DFT results

Compound	Symmetry	Theory	Result	experiment
K2TiTeS2	Cmcm	r2SCAN+rVV10 shifted to the HSE06 gap	refractive index at 589 nm (along a) 2.58; refractive index at 589 nm (along b) 3.32; refractive index at 589 nm (along c) 3.99	-
C5H16ClN2O4PPd	P-1	r2SCAN+rVV10 shifted to the HSE06 gap	refractive index at 589 nm (nearly perpendicular to the bc plane) 1.62; refractive index at 589 nm (at 41° from b) 1.67; refractive index at 589 nm (at 49° from c) 1.72	-
K₃ErV₂O₈	#164	r2SCAN shifted to the HSE06 gap	refractive index at 589 nm (across c) 1.84; refractive index at 589 nm (along c) 1.92	-
CeBr4	C2/m	r2SCAN+rVV10 shifted to the HSE06 gap	refractive index at 589 nm (along c) 2.75; refractive index at 589 nm (perpendicular to the bc plane) 3.08; refractive index at 589 nm (along b) 3.52	-
SrYAgTe₂S	#63	r2SCAN+rVV10 shifted to the HSE06 gap	refractive index at 589 nm (along a) 3.28; refractive index at 589 nm (along b) 3.18; refractive index at 589 nm (along c) 2.94	-
Mg₂IrH₇	#166	r2SCAN shifted to the HSE06 gap	refractive index at 589 nm (across c) 1.99; refractive index at 589 nm (along c) 1.86	-
Ba2NpO2N2	I4/mmm	r2SCAN shifted to the HSE06 gap	refractive index at 589 nm (across c) 2.81; refractive index at 589 nm (along c) 2.47	-
NaCeO₂	#141	r2SCAN+U shifted to the HSE06 gap	refractive index at 589 nm (across c) 1.89; refractive index at 589 nm (along c) 1.94	-
KRaY(BO₃)₂	#160	r2SCAN shifted to the HSE06 gap	refractive index at 589 nm (across c) 1.76; refractive index at 589 nm (along c) 1.71	-
PbPtTeO₆	#163	r2SCAN shifted to the HSE06 gap	refractive index at 589 nm (across c) 2.35; refractive index at 589 nm (along c) 2.24	-
ScPS₄	#2	r2SCAN+rVV10 shifted to the HSE06 gap	refractive index at 589 nm (at 28° from c) 2.40; refractive index at 589 nm (at 24° from b) 2.52; refractive index at 589 nm (nearly perpendicular to the bc plane) 2.67	-
K₃Nd₂SbTe₆	#12	r2SCAN+rVV10 shifted to the HSE06 gap	refractive index at 589 nm (perpendicular to the ab plane) 2.93; refractive index at 589 nm (along a) 3.57; refractive index at 589 nm (along b) 3.58	-
FrF₃	#19	r2SCAN shifted to the HSE06 gap	refractive index at 589 nm (along a) 1.94; refractive index at 589 nm (along b) 1.93; refractive index at 589 nm (along c) 1.53	-
CsVMoO₆	#143	r2SCAN shifted to the HSE06 gap	refractive index at 589 nm (across c) 2.23; refractive index at 589 nm (along c) 1.87	-
Rb₃PbSn₂Cl₉	#164	r2SCAN shifted to the HSE06 gap with spin–orbit coupling	refractive index at 589 nm (across c) 2.44; refractive index at 589 nm (along c) 2.52	-
Ba2PbF8	Cm	r2SCAN shifted to the HSE06 gap	refractive index at 589 nm (at 21° from c) 1.62; refractive index at 589 nm (at 15° from a) 1.63; refractive index at 589 nm (along b) 1.64	-
GeSe	#63	r2SCAN+rVV10 shifted to the HSE06 gap	refractive index at 589 nm (along a) 8.70; refractive index at 589 nm (along b) 4.00; refractive index at 589 nm (along c) 8.25	GeSe (Pnma): refractive index 4.25 (at 589 nm)
TlCoZrSe3	P21/m	r2SCAN+rVV10 shifted to the HSE06 gap	refractive index at 589 nm (at 29° from a) 3.48; refractive index at 589 nm (along b) 3.64; refractive index at 589 nm (at 50° from c) 4.11	-
Na₃Bi₂ScSe₆	#12	r2SCAN shifted to the HSE06 gap with spin–orbit coupling	refractive index at 589 nm (perpendicular to the ab plane) 3.44; refractive index at 589 nm (along a) 4.90; refractive index at 589 nm (along b) 5.02	-
Cu₂HgSiTe₃Se	#8	r2SCAN+rVV10 shifted to the HSE06 gap	refractive index at 589 nm (at 15° from a) 3.67; refractive index at 589 nm (along b) 3.95; refractive index at 589 nm (at 21° from c) 3.98	-
Sc₂OCl₃	#12	r2SCAN+rVV10 shifted to the HSE06 gap	refractive index at 589 nm (at 18° from c) 1.24; refractive index at 589 nm (at 49° from a) 3.32; refractive index at 589 nm (along b) 2.76	-
NaIrTl₂H₆	#164	r2SCAN shifted to the HSE06 gap	refractive index at 589 nm (across c) 2.49; refractive index at 589 nm (along c) 2.32	-
CaMn₂I₆	#162	r2SCAN+U+rVV10 shifted to the HSE06 gap	refractive index at 589 nm (across c) 2.17; refractive index at 589 nm (along c) 2.13	-
NiHfBr₆	#163	r2SCAN+U+rVV10 shifted to the HSE06 gap	refractive index at 589 nm (across c) 2.16; refractive index at 589 nm (along c) 2.09	-
Ba₄AsH₅	#12	r2SCAN+rVV10 shifted to the HSE06 gap	refractive index at 589 nm (at 28° from c) 2.49; refractive index at 589 nm (along b) 2.61; refractive index at 589 nm (at 42° from a) 2.66	-
GdClF₂	#63	r2SCAN shifted to the HSE06 gap	refractive index at 589 nm (along a) 1.72; refractive index at 589 nm (along b) 1.75; refractive index at 589 nm (along c) 1.66	-
C10H5ClO3	P-1	r2SCAN+rVV10 shifted to the HSE06 gap	refractive index at 589 nm (at 34° from a) 1.51; refractive index at 589 nm (at 52° from c) 1.97; refractive index at 589 nm (at 39° from c) 2.14	-
HgNpSnBr6	P312	r2SCAN+rVV10 shifted to the HSE06 gap	refractive index at 589 nm (across c) 2.22; refractive index at 589 nm (along c) 2.05	-
Sr₃CoSb₂O₉	#12	r2SCAN+U shifted to the HSE06 gap	refractive index at 589 nm (at 4° from c) 2.01; refractive index at 589 nm (nearly perpendicular to the bc plane) 2.02; refractive index at 589 nm (along b) 2.03	-
Ra₃Fe₂O₆	#139	r2SCAN+U shifted to the HSE06 gap	refractive index at 589 nm (across c) 2.20; refractive index at 589 nm (along c) 2.13	-
LiSbAt₄	#12	r2SCAN shifted to the HSE06 gap with spin–orbit coupling	refractive index at 589 nm (along b) 3.13; refractive index at 589 nm (at 14° from a) 3.72; refractive index at 589 nm (at 14° from c) 4.09	-
Sc₂O₂Se	#139	r2SCAN shifted to the HSE06 gap	refractive index at 589 nm (across c) 2.86; refractive index at 589 nm (along c) 2.48	-